F-covered Ir(111) at a coverage of 1.3 F atoms/nm², starting from the clean surface, reaction F(g) → F(surface), surface area of 0.76 nm² per cell by RPBE//r2SCAN+rVV10 (remark: r2SCAN+rVV10 missed its lab check) => mean reaction energy between zero coverage and this coverage -3.17 eV
rutile-based superlattice of TiO2 and HfO2 layered parallel to the (001) plane, alternating 3 and 3 cation planes, zero stress, space group Amm2, ideal rutile axes with a ≤ b by DFT-LDA (remark: the same calculation in r2SCAN+rVV10 missed its lab check; functionals give different space groups; the cell is polar, so this may be a frozen ferroelectric's response; undoped rutile TiO2 comes out much too soft) => soft-mode frequency (E ∥ a) 38 cm^-1, soft-mode frequency along the b axis 38 cm^-1, soft-mode frequency along the c axis 93 cm^-1, a-axis soft-mode contribution normalized to the a-axis ionic dielectric constant 0.78, relative contribution of the soft mode to the lattice dielectric constant along b 0.78, ratio of the soft-mode dielectric strength to the ionic permittivity along c 0.17
N-doped (11-24)[1-100] symmetric tilt GB in hcp Ru, solute concentration at the boundary of 1 atom/0.65 nm² by GGA-PBEsol (remark: the same calculation in r2SCAN missed its lab check) => ΔE_seg for the lowest-energy segregation site, bulk Ru interstitial reference (negative = attractive) -1.83 eV
BN in F-43m, interstitial O, charge +1, 1 unpaired electron, no free-carrier scattering, 1e20 defects/cm³ by r2SCAN + T-matrix and Boltzmann transport (remark: this method missed its lab check on dopants that give free carriers; the defect's scattering is probably a little low; leaves out scattering by the defect's spin or reorientation) => defect contribution to the mean phonon scattering rate at 3 THz 0.13 ns⁻¹, defect contribution to the mean phonon scattering rate at 4 THz 0.43 ns⁻¹, defect contribution to the mean phonon scattering rate at 6 THz 2.8 ns⁻¹, defect contribution to the mean phonon scattering rate at 8 THz 15 ns⁻¹, defect contribution to the mean phonon scattering rate at 12 THz 130 ns⁻¹, defect contribution to the mean phonon scattering rate at 16 THz 120 ns⁻¹